Crystal	Space group	Case	Method	Surface energy [J/m2]
Ga5As4Sb	I-4	(100) surface, 18.2 Å film	PET-OMat-S+D3(BJ) (machine-learned potential)	1.0